Computed values

RbScGeCl6 (P312), -2.25% biaxial strain in the (10-10) plane; GAM; strain-induced change in total energy: 2.473 meV/atom; average of the two in-plane principal stresses (tension taken as positive): -0.409 GPa
tungstenite (tungsten disulfide) (P63/mmc), (0001)-plane biaxial strain: +1.5%, cell clamped out of plane; DFT-LDA; strain-induced change in total energy: 7.480 meV/atom; average of the two in-plane principal stresses (tension taken as positive): 4.516 GPa
orthorhombic YSeI (Pmmn), under biaxial strain of -2% in the (001) plane; DFT-LDA; strain-induced change in total energy: 7.318 meV/atom; average of the two in-plane principal stresses (tension taken as positive): -1.806 GPa
monoclinic Pb4SSe2Te (P2/m), under biaxial strain of +1.6% in the (001) plane; GFN1-xTB (tight binding); strain-induced change in total energy: 3.340 meV/atom; average of the two in-plane principal stresses (tension taken as positive): 1.282 GPa
cubic ordered Cd0.75Zn0.25O (P-43m), (110)-plane biaxial strain: +1%, cell clamped out of plane; MACE-MPA-0+D3(BJ) (machine-learned potential); strain-induced change in total energy: 2.171 meV/atom; average of the two in-plane principal stresses (tension taken as positive): 2.210 GPa
rhombohedral CdAlAsSe (R3m), (0001)-plane biaxial strain: -3%, cell clamped out of plane; SCAN; strain-induced change in total energy: 21.51 meV/atom; average of the two in-plane principal stresses (tension taken as positive): -4.728 GPa
trigonal InAl5AsSb5 (P3m1), under biaxial strain of -1.5% in the (11-20) plane; DFT-LDA; strain-induced change in total energy: 4.708 meV/atom; average of the two in-plane principal stresses (tension taken as positive): -1.796 GPa
monoclinic ZnCd2C3N6 (C2/m), (010)-plane biaxial strain: +2%, cell clamped out of plane; r²SCAN; strain-induced change in total energy: 8.832 meV/atom; average of the two in-plane principal stresses (tension taken as positive): 5.479 GPa
trigonal Ti6O (P-31m), under biaxial strain of +1% in the (11-20) plane; GFN1-xTB (tight binding); strain-induced change in total energy: 3.178 meV/atom; average of the two in-plane principal stresses (tension taken as positive): 2.322 GPa
cubic zirconium nitride, +6.75% shear, axes [001] and [110]; GGA-PBEsol (remark: doubtful); strain-induced change in total energy: 18.78 meV/atom
TiSe2 (Pbcn), -2.4% biaxial strain in the (001) plane; GGA-PBEsol; strain-induced change in total energy: 10.37 meV/atom; average of the two in-plane principal stresses (tension taken as positive): -3.400 GPa
rhombohedral Ga4AlBN6 (R3), uniaxial strain ε = -1% along [0001]; r²SCAN; strain-induced change in total energy: 1.229 meV/atom; axial stress under uniaxial loading (tensile positive): -3.860 GPa
monoclinic GaAl3PAs3 (Cm), under biaxial strain of -1.5% in the (010) plane; PET-OMAD-S (machine-learned potential); strain-induced change in total energy: 4.471 meV/atom; average of the two in-plane principal stresses (tension taken as positive): -2.156 GPa
BaTiP2S8 (P-3), +3% biaxial strain in the (0001) plane; vdW-DF-C09; strain-induced change in total energy: 11.82 meV/atom; average of the two in-plane principal stresses (tension taken as positive): 2.836 GPa
rock-salt zinc oxide, uniaxial strain ε = -1% along [111]; vdW-DF-cx; strain-induced change in total energy: 0.819 meV/atom; axial stress under uniaxial loading (tensile positive): -2.401 GPa
rutile-type ZrO2 (P42/mnm), +3% biaxial strain in the (001) plane; PET-MAD-S 1.6 (machine-learned potential); strain-induced change in total energy: 22.70 meV/atom; average of the two in-plane principal stresses (tension taken as positive): 9.037 GPa